First-principles data

The band of the rock of CH3 bonded to Si (the highest in wavenumber of 3 such; 3 modes per cell) at the reacting site after the step O-H* + SiMe3(NMe2) → O-SiMe3* + HNMe2 on OH-terminated monoclinic ZrO2(-111) (4.5 bridging OH nm⁻²) (1.3 nm² surface cell) was studied in GGA-PBEsol (remark: such values missed their lab check in r2SCAN+rVV10; the product may have lower forms), where its harmonic wavenumber (intensity-weighted mean) equals 827 cm-1.
Within r2SCAN+rVV10, the removal of one surface atom as AlF3(g) on (0001)-oriented α-phase Al2O3 (initially adsorbate-free) with 2 F substituted per O removed, at 10.2 O removed per nm² (1.37 nm² supercell) (remark: not checked against measurements; a rebuilt layer, which a real surface needn't reach; an upper bound) is found to have a removal energy (at the easiest site found, with any ligands taken from the surface) of 2.96 eV.
Within r2SCAN-D4//PBE0-D3(BJ), the gas-phase reaction BHBr2 → BHBr + Br (remark: not checked against measurements) is found to have a reaction enthalpy at 298 K of 419.2 kJ/mol.
Within r2SCAN+rVV10, polar Pca2₁ HfO2 containing In on 6.25% of cation sites together with compensating O-site vacancies on 1.56% of O sites (unstressed, one Hf30In2O63 special quasi-random structure, single-domain, long axis labelled 1, positive 3 along the polarization relative to the fluorite parent phase) is found to have a clamped-ion piezoelectric constant e33 of 0.58 C/m², an internal-strain part of the piezoelectric constant e33 of -1.77 C/m² and a clamped-ion elastic constant C33 of 451 GPa.
Within RPBE//rev-vdW-DF2, the surface reaction AlH(CH3)2Cl_ads → Al(CH3)2Cl_ads + H_ads on CoAl(110), Al/Co termination (remark: this method puts whole depositions too far uphill) is found to have a reaction energy (each species adsorbed separately) of -0.35 eV.
Within RPBE on r2SCAN geometries, aluminum on the titanium site in titanium nitride (Fm-3m) (Δμ_i ≤ 0 and vacancy E_f ≥ 0 as the only bounds on the rich limits, no limits from other compounds) (remark: not checked against measurements) is found to have a solution energy (Ti-rich, Al from bulk Al) of 0.59 eV and a solution energy (N-rich, Al from bulk Al) of -1.17 eV.
Ir(NH3)(H2O)5³⁺ (aq) (singlet octahedral complex) was studied in B3LYP-D4/C-PCM with no outer waters, where its highest harmonic wavenumber equals 3773 cm-1.
the Co–Cs pair (neutral atoms, isolated) (positive sign corresponds to δ+ on Cs, lowest electronic state obtained) was studied in scalar-relativistic r2SCAN, where its dipole moment (2.2 Å apart) equals 6.61 D and its dipole moment (2.4 Å apart) equals 7.12 D.
Within HSE06 hybrid DFT, a complex of a vacant oxygen site and fluorine on the oxygen site in m-hafnium oxide (ground-state configuration in each charge state) (remark: not checked against measurements) is found to have a relaxation volume (charge -1, Fermi level at the valence band top) of 0.8 Å³, a relaxation volume (charge -1, Fermi level at the conduction band bottom) of 0.8 Å³, a slope of the formation energy with tensile biaxial strain in the (001) plane (charge -1, Fermi level at the valence band top) of -93 meV/% and a slope of the formation energy with tensile strain under uniaxial stress along [100] (charge -1, Fermi level at the valence band top) of -51 meV/%.
an S vacancy near the interface between amorphous HfO2 and monolayer MoS2, HfO2 on top (1.5 Å into the monolayer MoS2 from interface 1, total charge +1, reaction: H in the S vacancy → the vacancy + H on a nearby anion) was studied in HSE06+D3(BJ) + transition-state theory with a kT/h prefactor (remark: one path at one site in one model; the products have a lower arrangement; not checked against measurements), where its log10 of the zero-point-corrected reverse rate per second (at 125 °C) equals -21.7 and its log10 of the zero-point-corrected reverse rate per second (at 400 °C) equals -7.3.
Sc-doped monoclinic ZrO2 (P21/c) with Sc on 6.25% of cation sites and charge-compensating vacancies on 1.56% of O sites (coherent with the (111) plane of the polar phase at +2% biaxial strain, in its own most stable orientation, one SQS supercell (Zr30Sc2O63)) was studied in HSE06 on r2SCAN+rVV10 geometries (remark: not checked against measurements), where its theoretical band gap (counting any defect levels) equals 5.0 eV.
An isolated 0.42 nm thick (0001) slab of vanadium disilicide (P6222) (2 ML thick) was studied in RPBE on rescaled r2SCAN geometries (remark: this method missed its lab check on elements' work functions), where its work function equals 4.19 eV.
Within r2SCAN+rVV10, the etch step (*N)2Si(OH)2 + H2O(g) → (*N)Si(OH)3 + *NH (H2O breaking the Si-N back bond; once the site has reacted with 1 H2O; the site also has a dative bond to *NH2) on β-Si3N4(0001) with surface densities of 6.0 NH2/nm² and 6.0 NH/nm² (1.50 nm² supercell) is found to have a zero-point correction to the activation barrier (from the adsorbed state) of -0.04 eV, a zero-point correction to the transition-state energy (relative to the separated reactants) of 0.05 eV and a zero-point correction to the adsorption energy before reaction of 0.09 eV.
Within HSE06 hybrid DFT, (Hf_MoV_Se) pair in suspended monolayer 2H-MoSe2 (remark: such sites, shapes and spins missed their lab check) is found to have a Bader charge of the Hf atom (charge -1) of 1.81 e, a net spin moment (charge -2) of 0.0 μB, a distance from the Hf atom to its nearest neighbour, Se (charge -2) of 2.60 Å and a Bader charge of the Hf atom (charge -2) of 1.79 e.
a shorted capacitor of tetragonal (P4mm) KNbO3 (001) between Ir(001) electrodes (17 cation planes thick, ending in KO, fcc Ir strained to fit the film, abrupt single-domain model, planes counted from the interface that the polarization points away from) was studied in r2SCAN+rVV10 (remark: not checked against measurements), where its mean cation Bader charge in cation plane 13 equals 0.83 e, its mean cation Bader charge in cation plane 14 equals 2.85 e, its mean cation Bader charge in cation plane 15 equals 0.83 e, its mean cation Bader charge in cation plane 16 equals 2.81 e and its mean cation Bader charge in cation plane 17 equals 0.78 e.
The reaction Ga(CH3)3(g) → Ga(CH3)2* + CH3* (dissociative adsorption) at the two atoms of one dimer (bare Ge and bare Ge) on otherwise H-covered Si(001)-2×1 (2.36 nm² cell) was studied in r2SCAN+rVV10 (remark: not checked against measurements), where its adsorption energy before reaction (negative if bound) equals -0.69 eV and its reaction energy (from the separated reactants to the product) equals -2.31 eV.
EtSH adsorbed on α-cristobalite SiO2(101) with 4.9 single silanols per nm² (non-dissociative adsorption, θ = 0.61 nm⁻²) was studied in r2SCAN+rVV10, where its deformation energy of the surface equals 0.08 eV, its deformation energy of the adsorbate equals 0.00 eV, its interaction energy of the deformed adsorbate and surface equals -0.70 eV and its nonlocal dispersion term of the adsorption energy equals -0.22 eV.
Within rev-vdW-DF2//r2SCAN+rVV10, SiMe3(NMe2) adsorbed on bare Si(100), with buckled dimers (p(2×2)) (non-dissociative adsorption, θ = 0.85 nm⁻²) (remark: the same calculation in r2SCAN+rVV10 missed its lab check) is found to have an adsorption energy (negative if bound) of -1.53 eV.
A Zn atom (bonded to 4 O and 1 H; to 4 O without the defect; 2.02 Å from the defect) at interstitial H (charge -1; as H on metal; nearest metals Zn at 1.6 Å, Zn at 2.0 Å, In at 2.7 Å, Ga at 2.8 Å and Zn at 3.1 Å) in amorphous InGaZnO4 (cooled at 270 K/ps) was studied in LAK on r2SCAN geometries (remark: such values missed their lab check; a learned potential made the glass; usually not the lowest form at this charge; includes a lasting rearrangement of the glass), where its quadrupole coupling C_Q of ⁶⁷Zn equals -31.8 MHz.
gaseous V(OMe)2⁻ (triplet, anion of: dimethoxovanadium) was studied in r2SCAN-D4//ωB97X-D3(BJ), where its electronic energy of the quintet relative to the triplet equals 0.22 eV.
Within GGA-PBEsol, Sn-substituted Pca2₁ ZrO2, 25% of cation sites (cell relaxed to zero stress, single Zr24Sn8O64 SQS, lowest-energy polarization inversion path found with no imposed uniformity, 32 f.u.) (remark: not checked against measurements; its saddle is one of uniform reversal) is found to have a switching barrier of 20.5 meV per formula unit.
Within transition-state theory on HSE06-D3(BJ)//r2SCAN+rVV10 with a CCSD(T) cluster correction, the reaction SiH2Cl2(g) + Cl* → H* + SiHCl3(g) (exchange with a surface group; the two bonds swap partners) at a surface Ge atom on Cl-terminated Ge(111) (1.25 nm² supercell) (remark: not checked against measurements) is found to have a log10 of the rate of crossing the barrier in s⁻¹ (from the gas at 1 Torr, per free site, 300 °C) of -16.2, a log10 of the rate of crossing the barrier in s⁻¹ (from the gas at 1 Torr, per free site, 400 °C) of -13.6, a log10 of the rate of crossing the barrier in s⁻¹ (from the gas at 1 Torr, per free site, 500 °C) of -11.6, a log10 of the rate constant of crossing the barrier in s⁻¹ (from the adsorbed state, 300 °C) of -7.7, a log10 of the rate constant of crossing the barrier in s⁻¹ (from the adsorbed state, 400 °C) of -4.8 and a log10 of the rate constant of crossing the barrier in s⁻¹ (from the adsorbed state, 500 °C) of -2.7.
MoO2Cl2 adsorbed on a full inhibitor layer of acetylacetone (enol) (bound by Hacac → C5H7O2* + ½ H2; 3.3 per nm²), less one molecule per cell, on clean Mo(110) (10 Pa gas pressure, 1.54 nm² cell) was studied in transition-state theory on r2SCAN+rVV10 (remark: not checked against measurements; with estimated vibrations), where its log10 of the equilibrium fractional coverage by the intact molecule, ignoring reactions (400 °C) equals 0.0.
Within B2GP-PLYP-D3(BJ)//ωB97X-D3(BJ), electron-attachment-induced dissociation of gaseous NiH into Ni⁻ and a neutral hydrogen atom (remark: not checked against measurements; the double hybrid and the other functionals disagree; spin-contaminated) is found to have a thermochemical threshold energy at 0 K of 0.94 eV.